First-principles data

DFT (PBE) predicts that the (111) face of YPb3 (#221) (slab thickness = 17.0 Å) (remark: doubtful) has a density of states within about 0.2 eV of the Fermi energy of 0.742 states/eV per atom.
DFT (PBEsol) gives a neutral Al vacancy (site 2 of 3) in Ag2Al5 (R-3m) (28-atom cell) an average outward displacement of the defect's nearest neighbors of -0.035 Å and a greatest distance moved by any host atom of 0.088 Å.
DFT (LDA) predicts that a free-standing 2D crystal of Ge4SSe3 (#26) (2 monolayers) (remark: doubtful) has an ionization energy of 4.9 eV.
DFT (PBEsol) gives a (110) film of AuCu (about 10 Å thick, with Zn for the outermost Au) a computed electronic band gap of 0.0 eV.
DFT (r2SCAN) predicts that Y2CaSe4 (#227) has a directionally averaged hole effective mass (harmonic mean) of 0.754 m0.
DFT (PBE) predicts that a tellurium atom occupying an iodine lattice site in CsRbSnI6 (#216) (16.7% Te substitution) (remark: doubtful: the moment doesn't fit the electron count, so bands are partly filled on this k-mesh) has a total spin magnetic moment of the cell of 0.823 Bohr magnetons and a maximum atom-resolved spin moment of 0.278 Bohr magnetons.
DFT (PBE) gives Pt substituting for Li (3-fold site) in Li2HfWO6 (R3) (1 in 8) a unit-cell edge length a of 5.269 Å, a lattice parameter c of 13.91 Å, an average bond length at the dopant site (3 nearest neighbors) of 2.176 Å and a relative change in mean atomic volume of 2.178 %.
DFT (PBEsol) predicts that SbTe2 (P-3m1) has a unit-cell edge length a of 4.338 Å and a lattice parameter c of 5.646 Å.